DFT results

## amorphous InGaZnO4 cooled from the melt at 3 K/ps, Ga atom (bonded to 5 O; 2.07 Å from the defect) at an O vacancy holding two H (charge 0; as two H on metals; the missing O was bonded to 3 Ga; nearest metals Ga at 1.6 Å, Ga at 2.1 Å, Ga at 2.8 Å, Ga at 2.9 Å and Zn at 3.3 Å)
DFT (r2SCAN) results
remark: not checked against measurements; a learned potential made the glass; includes a lasting rearrangement of the glass; with the core hole its sign may differ
initial-state ΔBE(Ga 1s) vs. the Ga mean in the defect-free film: 0.24 eV
initial-state Ga 1s core-level binding energy shift relative to the same atom in the defect-free structure: 0.16 eV